Calculations on Ga4Cu5Ba2 (Fmmm) with r2SCAN meta-GGA yield an electrons per atom (filled shells, Ga 4p) of 2.7 and a band centre from the Fermi level (filled shells, Ga 4p) of -2.68 eV. Calculations on Ga2CuRh4Cr (P4/mmm) with r2SCAN meta-GGA yield an electrons per atom (filled shells, Cr 3d) of 4.8, a band centre from the Fermi level (filled shells, Cr 3d) of -2.33 eV, an electrons per atom (filled shells, Rh 4d) of 8.4, a band centre from the Fermi level (filled shells, Rh 4d) of -2.78 eV, an electrons per atom (filled shells, Cu 3d) of 9.7 and a band centre from the Fermi level (filled shells, Cu 3d) of -2.39 eV. Calculations on GaIn2Ba (Amm2) with r2SCAN meta-GGA yield an electrons per atom (filled shells, Ba 5p) of 5.9, a band centre from the Fermi level (filled shells, Ba 5p) of -13.98 eV, an electrons per atom (filled shells, In 5s) of 1.3, a band centre from the Fermi level (filled shells, In 5s) of -5.44 eV, an electrons per atom (filled shells, In 5p) of 2.2 and a band centre from the Fermi level (filled shells, In 5p) of -2.73 eV. Calculations on C10H6Br2O (P2_12_12_1) with r²SCAN+rVV10 yield an electrons per atom (filled shells, C 2p) of 2.7, a band centre from the valence band top (filled shells, C 2p) of -5.12 eV, an electrons per atom (filled shells, H 1s) of 0.6, a band centre from the valence band top (filled shells, H 1s) of -6.29 eV, an electrons per atom (filled shells, O 2p) of 4.6 and a band centre from the valence band top (filled shells, O 2p) of -5.74 eV. Calculations on GaAuLa (C2/m) with r2SCAN meta-GGA yield an electrons per atom (filled shells, La 5d) of 2.1, a band centre from the Fermi level (filled shells, La 5d) of -2.45 eV, an electrons per atom (filled shells, La 4f) of 0.2, a band centre from the Fermi level (filled shells, La 4f) of -1.84 eV, an electrons per atom (filled shells, Au 5d) of 9.5 and a band centre from the Fermi level (filled shells, Au 5d) of -4.83 eV. Calculations on Rh2GeSb (P2_1/m) with r2SCAN meta-GGA yield an electrons per atom (filled shells, Rh 4d) of 8.4, a band centre from the Fermi level (filled shells, Rh 4d) of -2.86 eV, an electrons per atom (filled shells, Ge 4s) of 1.4, a band centre from the Fermi level (filled shells, Ge 4s) of -9.04 eV, an electrons per atom (filled shells, Ge 4p) of 2.6 and a band centre from the Fermi level (filled shells, Ge 4p) of -3.70 eV. Calculations on AgPtSrBa (Amm2) with r2SCAN meta-GGA yield an electrons per atom (filled shells, Ba 5p) of 6.0, a band centre from the Fermi level (filled shells, Ba 5p) of -14.08 eV, an electrons per atom (filled shells, Pt 5d) of 9.5, a band centre from the Fermi level (filled shells, Pt 5d) of -2.54 eV, an electrons per atom (filled shells, Ag 4d) of 9.9 and a band centre from the Fermi level (filled shells, Ag 4d) of -5.21 eV. With r2SCAN meta-GGA, we obtain for TaScGe (P4/nmm) an electrons per atom (filled shells, Ge 4p) of 3.3 and a band centre from the Fermi level (filled shells, Ge 4p) of -2.97 eV.